Computed values

According to HSE06, SrCaSi (space group P-62m) has a calculated energy band gap of 0.24 eV. At the HSE06 level, monoclinic BiZnCrO$_5$ (space group #14) shows a calculated energy band gap of 1.98 eV. At the HSE06 level, monoclinic LaSbF$_8$ (space group #11) shows a calculated energy band gap of 6.42 eV. At the r²SCAN level, monoclinic Tm$_5$Ru$_2$O$_{12}$ (space group #12) (remark: 4f levels left out) shows a calculated energy band gap of 1.25 eV. At the HSE06 level, tetragonal Sr$_2$PdZn$_4$Ge$_3$ (space group #115) shows a calculated energy band gap of 0.00 eV. According to HSE06, tetragonal Rb$_2$CuCdF$_6$ (space group #123) has a calculated energy band gap of 3.75 eV. At the HSE06 level, rhombohedral MgAuF$_6$ (space group #148) shows a calculated energy band gap of 2.47 eV. At the r²SCAN level, Ca3Pd4Zn2 (space group C2/m) shows a calculated energy band gap of 0.00 eV. According to r2SCAN+rVV10, MgPuBr4 (space group P2/m) has a calculated energy band gap of 0.20 eV. According to r²SCAN, tetragonal Sr$_2$NiRh$_4$Sb$_3$ (space group #115) has a calculated energy band gap of 0.00 eV. According to HSE06, LaSiBO5 (space group P31) has a calculated energy band gap of 7.18 eV. At the HSE06 level, RbOsO₄F (space group C2/m) shows a calculated energy band gap of 4.22 eV.